DFT results

## tetragonal CrMo4Si3 [I4/mcm], +1% (100) biaxial strain, out-of-plane dimension fixed
r2SCAN meta-GGA results
calculated band gap: 0.00 eV